We ran r2SCAN on PdAg₈ in I4/mmm and found that its mean imaginary dielectric constant ε₂ due to interband transitions at wavelengths of 800 to 2500 nm is 24.
We ran r2SCAN on Ba₂Zn₄Ga₃Si in P4̄m2 and found that its unscreened plasma energy of the conduction electrons is 4.52 eV, its minimum unscreened ħω_p over polarizations is 3.19 eV, its energy of the lowest plasmon mode is 11.46 eV, its negative of the ratio of the real to the imaginary part of the permittivity at 633 nm is 0.03, its total solar absorptance of an opaque surface is 39 % and its visible light transmittance of a 10 nm film is 26 %.
We ran r²SCAN+rVV10 on C12H24CdN10O10 in P-1 and found that its conduction-band density-of-states effective mass is 11 m_0, its effective density of states in the conduction band at 300 K is 9.2e+20 cm⁻³, its energy separation to the next conduction band is 0.26 eV, its mh* is 17 m_0, its mdh* is 11 m_0 and its valence-band effective DOS at 300 K is 9e+20 cm⁻³.
When KVI₄ in P1̄ is calculated with r²SCAN+U+rVV10 shifted to the HSE06 gap, the calculated absorption edge offset above Eg is 0.18 eV, the photon energy at which the direct absorption coefficient reaches 10 μm⁻¹ is 1.71 eV, the direct absorption coefficient at 589 nm is 4.9 per μm and the ideal PCE at 0.5 μm absorber thickness (direct transitions only) is 25.8 %.
We ran r2SCAN on Zr6RhAs2 in P-62m and found that its calculated E_gap is 0.00 eV.
We ran r²SCAN+rVV10 on K₂AgPu₂S₆ in C2/m and found that its effective mass of electrons is 2.40 m_0.
When TiCuB in Cmcm is calculated with r2SCAN, the G-modulus is 139 GPa, the E-modulus is 337 GPa, the negative ratio of transverse to axial strain is 0.21, the calculated density is 6.27 g cm⁻³, the bulk modulus under hydrostatic loading is 193 GPa and the universal elastic anisotropy index is 0.38.
When Tl₄Ac₃ScS₈ in R3̄m is calculated with r²SCAN+rVV10, the Tl 6s orbital occupancy per atom is 1.9, the DOS-weighted average of E − E_VBM over occupied Tl 6s states is -4.39 eV, the Tl 6p orbital occupancy per atom is 0.9, the Sc 3d orbital occupancy per atom is 1.5, the Ac 6d orbital occupancy per atom is 1.8 and the Ac 5f orbital occupancy per atom is 0.5.